Task: estimate the r2SCAN with semicore states result for an O atom (bonded to 1 Ga and 3 Zn at 1.85 to 2.32 Å) in Ga-Zn-O in the amorphous phase (Ga:Zn at. ratio 1:2) (defect-free, quenched sample 3) (remark: such values missed their lab check; a learned potential made the glass).
Answer: ¹⁷O quadrupolar coupling constant C_Q -3.41 MHz

Task: estimate the ωB97M-V/SMD//B3LYP-D4 result for intermediate 2 of the H3O⁺-assisted Zr-O bond cleavage of Zr(OH)F2-OZr(OH)3, a cluster model of ZrO2, by HF in water (3 further explicit waters, etchant at 1 mol/L, its parts already together, a path on which the metal first binds the new group; at this point: with the bond whole and a new group other than water on the metal).
Answer: Wiberg bond index of the Zr–O bond to the leaving group 0.50, IAO partial charge of the central Zr 1.92 e and leaving O atom charge (IAO) -0.81 e

Task: estimate the DD-PBE0 on HSE06 geometries result for As on O's site in bixbyite In2O3 (space group Ia-3) (charge +2, spin 1/2, about C1 symmetry, nucleus: In with 4 O at 2.06 to 2.17 Å and 1 As at 2.43 Å, 2.43 Å from the atom with the most spin) (remark: this charge is never the stable one; the isotropic part lacks core polarization).
Answer: isotropic hyperfine coupling constant a_iso for ¹¹⁵In -105 MHz and axial hyperfine parameter b for indium-115 (with A∥ = a + 2b) 3.85 MHz

Task: estimate the r2SCAN+rVV10 result for one N2 molecule in Y2O3 in non-crystalline form (at one cell's lowest site, centred 1.04 Å from the nearest atom of the undisturbed glass, closest contact N to Y 2.46 Å, at rest) (remark: a learned potential made the glass; bonds of the glass change).
Answer: highest harmonic vibrational wavenumber of the guest in the rigid glass 2440 cm⁻¹, ω_harm of the guest (2nd highest mode, fixed host) 330 cm⁻¹, harmonic vibrational frequency of the guest's 3rd highest mode with the glass atoms frozen 300 cm⁻¹, harmonic wavenumber ν̃ of the 4th highest guest mode in a rigid glass matrix 230 cm⁻¹, harmonic wavenumber ν̃ of the 5th highest guest mode in a rigid glass matrix 170 cm⁻¹ and harmonic wavenumber ν̃ of the 6th highest guest mode in a rigid glass matrix 110 cm⁻¹

Q: What does r2SCAN give for an H atom (neighbours Ga at 1.68 Å (which has 4 O), Zn at 1.86 Å (4 O); nearest O at 2.44 and 2.47 Å) at interstitial H (charge -1; as H on metal; nearest metals Ga at 1.7 Å, Zn at 1.9 Å, Zn at 2.6 Å, Ga at 3.1 Å and Ga at 3.3 Å) in a-In–Ga–Zn–O with cation ratio In:Ga:Zn = 1:4:1 (remark: such values missed their lab check, which had only other elements; a learned potential made the glass; usually not the lowest form at this charge)?
A: The C_Q (e²qQ/h) of ²H is 0.041 MHz and the EFG asymmetry parameter η is 0.54.

Task: estimate the ωB97M-V//ωB97X-D3(BJ) result for gaseous RhH(O)(CO)3 (remark: a species has a lower, rearranged form).
Answer: lowest-energy spin multiplicity 1

Task: estimate the DD-PBE0 on HSE06 geometries result for Sb on Ge's site next to a vacancy of Ge in diamond-cubic Ge (space group Fd-3m) (at the measured lattice, charge -2, spin 1/2, about Cs symmetry) (remark: probably depends on the cell's size).
Answer: net unpaired spin on all germanium atoms combined 0.99 electrons and net unpaired spin on all antimony atoms combined 0.01 electrons

Q: What does r2SCAN-D4//ωB97X-D3(BJ) give for the gas-phase dissociative electron attachment e⁻ + CoH(iPr-amd) → Co(iPr-amd)⁻ + H (iPr-amd: N,N'-diisopropylacetamidinato) (remark: not checked against measurements; a ground state's spin is unsure)?
A: The reaction threshold energy from thermochemistry at 0 K is 2.40 eV.

Q: What does HSE06 give for boron hopping between interstitial positions in CaF2 (space group #225) (path: the lowest for long-range travel, charge -1) (remark: a rival form or path lies close; not checked against measurements)?
A: The pressure derivative of the migration barrier, dE_m/dP is -0.2 Å3.

Q: What does r2SCAN+rVV10 give for Ta(NMe2)5 adsorbed on bare Ta(110) (coverage 0.81 per nm², intact) (remark: partly dissociated, with a bond stretched by over 18%; at best metastable, as a reacted form is lower in r2SCAN+rVV10)?
A: The deformation energy of the substrate is 0.74 eV, the energy cost of distorting the adsorbate from its free geometry to its adsorbed geometry is 3.81 eV, the interaction energy of adsorbate and substrate frozen in their adsorbed geometries is -6.71 eV and the adsorption energy contribution from nonlocal vdW correlation is -1.46 eV.

Q: What does r2SCAN ΔSCF on r2SCAN+rVV10 geometries give for a Cl atom (in Cl4Ta; bonded to Ta, and to Hf of the surface; Cl-Ta 2.49 Å, Cl-surface Hf 2.59 Å) of the adsorbed product of the step O-H* + TaCl5 → O-TaCl4* + HCl on OH-terminated m-HfO2(-111) (terminal OH: 2.3 nm⁻², bridging OH: 2.3 nm⁻²) (coverage 0.76 per nm²) (remark: not checked against measurements; the product may have lower forms)?
A: The Cl 2p3/2 BE shift from the 5-atom average of Cl bonded to Ta in gas-phase TaCl5 is -1.86 eV, the initial-state part of the Cl 2p3/2 BE shift, referenced to Cl bonded to Ta in gaseous TaCl5, mean over 5 such atoms is -0.84 eV and the screening-induced part of the Cl 2p3/2 core-level shift relative to the average of 5 Cl atoms bonded to Ta in free TaCl5 molecules is -1.02 eV.

Task: estimate the optB88-vdW//rev-vdW-DF2 result for HCOO on EtCp-precovered Ir(211) (1.6 EtCp/nm²) (1.82 nm² cell) (remark: the same calculation in rev-vdW-DF2 missed its lab check on clean surfaces; the clean surface's cell may differ in width).
Answer: shift in adsorption energy vs. the clean surface (positive if weaker) -0.01 eV